Calculated properties

* 2H-GdI₂: r²SCAN+rVV10 shifted to the HSE06 gap computed excess of the optical onset over the energy gap 1.25 eV, threshold energy for direct absorption of 10 per micrometer 2.32 eV, direct absorption coefficient at 589 nm 0.82 per μm, ideal solar cell efficiency η (thickness L = 0.5 μm, direct absorption) 8.8 %